DFT results

formula	symmetry	system	method	remark	result
IrNiSe4	C2/m	sheet, 1 layer	r²SCAN+rVV10	-	density of electronic states g(E) within roughly 0.2 eV on either side of the Fermi level 0.512 states/eV per atom
B2 ScZn(1 1 0) slab	Pm-3m	film thickness 11.7 Å	WC	-	density of electronic states g(E) within roughly 0.2 eV on either side of the Fermi level 1.059 states/eV per atom
Ti2Co3Ge	P63/mmc	(10-10) surface, 8.3 Å film	HISS	-	density of electronic states g(E) within roughly 0.2 eV on either side of the Fermi level 0.596 states/eV per atom
BaSr₂Ca₄(11-20) slab	P3m1	film thickness 10.0 Å	PBEsol	-	density of electronic states g(E) within roughly 0.2 eV on either side of the Fermi level 1.433 states/eV per atom
Y₃Au₂Zn₃	-	(010) film, slab thickness of about 10 Å, surface indexed in the ordered cell	r2SCAN	-	density of electronic states g(E) within roughly 0.2 eV on either side of the Fermi level 0.776 states/eV per atom
Ti₂TaMo₃	P4mm	-	r²SCAN+SOC	-	density of electronic states g(E) within roughly 0.2 eV on either side of the Fermi level 1.086 states/eV per atom
ruthenium dioxide(1 1 0) slab	P4₂/mnm	film thickness 12.6 Å	HSE06	-	density of electronic states g(E) within roughly 0.2 eV on either side of the Fermi level 0.412 states/eV per atom
BaCoF₆(11-20) slab	R-3m	film thickness 10.9 Å	PBEsol	-	density of electronic states g(E) within roughly 0.2 eV on either side of the Fermi level 0.863 states/eV per atom; near-E_F spin polarization -99.96 %; maximum atom-resolved spin moment 0.805 Bohr magnetons
Ti₂Ni₂GeSi(0 1 0) slab	Pmc2₁	film thickness 14.0 Å	HSE06	-	density of electronic states g(E) within roughly 0.2 eV on either side of the Fermi level 0.349 states/eV per atom
SrNi₂Sb₂(1 0 0) slab	P4/nmm	film thickness 6.7 Å	r2SCAN	-	density of electronic states g(E) within roughly 0.2 eV on either side of the Fermi level 0.731 states/eV per atom
Ir3PtGa4	P4/mmm	(110) surface, 4.1 Å film	r2SCAN	doubtful	density of electronic states g(E) within roughly 0.2 eV on either side of the Fermi level 0.638 states/eV per atom
Pt₄NiGa	Cmmm	-	v2-sregTM	-	density of electronic states g(E) within roughly 0.2 eV on either side of the Fermi level 0.677 states/eV per atom; near-E_F spin polarization -26.62 %; maximum atom-resolved spin moment 0.789 Bohr magnetons